Simulation summary

Crystal, Symmetry, Functional, Result
SrTc2Si2, I4/mmm, r2SCAN, largest atom-resolved magnetic moment 0.77 Bohr magnetons; magnetisation μ0M 0.00 T; magnitude of the spin polarization at the Fermi level 0.0 %; FM stabilisation energy against the most favourable competing order -9.3 meV per magnetic atom
KTaB2O6, Pmc21, r2SCAN, V/N 13 Å3/atom
BaHf(BO3)2, R-3, r2SCAN, density 5.53 g cm⁻³; E_hull (compound itself excluded from the hull) -38 meV/atom; E_coh 6.99 eV/atom
CsYCdTe3, Cmcm, r2SCAN+rVV10, density 5.37 g cm⁻³; E_hull (compound itself excluded from the hull) -20 meV/atom; E_coh 3.64 eV/atom